First-principles data

Fe6Co2PdNi3 (P2/m), neutral Ni-on-Fe antisite (next to 2 Co, 4 Fe, 5 Ni and 1 Pd), 24-atom cell, from the pure elements / PBEsol / E_f -0.12 eV
Ga3Al3N5As (P3m1), neutral fluorine interstitial, relative to the pure elements, supercell of 48 atoms / SevenNet-0 (machine-learned potential) / E_f -2.80 eV
ordered Ga0.875Al0.125P (Pm), neutral gallium-site vacancy (site 1 of 5), relative to the pure elements, supercell of 32 atoms / PBEsol+D3(BJ) (remark: doubtful: it includes the strain energy of another functional's geometry) / E_f 4.78 eV
ordered Si3.5Ge1.5C2 (P1), neutral silicon-site vacancy (site 2 of 7), relative to the pure elements, supercell of 28 atoms / MS0 (remark: doubtful: it includes the strain energy of another functional's geometry) / E_f 1.34 eV